crystal; symmetry; functional; DOS near E_F (about ±0.4 eV) [states/eV per atom]
Mo13Ti3; #38; vdW-DF3-opt2; 0.634